Simulation summary

| Compound | Functional | Remark | Bond dissociation energy D_0 [eV] |
|---|---|---|---|
| cleavage of the RhCl(NH₂)–Cl bond in gas-phase RhCl₂(NH₂) | r²SCAN-D4//ωB97X-D3(BJ) | not checked against measurements; a ground state's spin is unsure | 3.19 |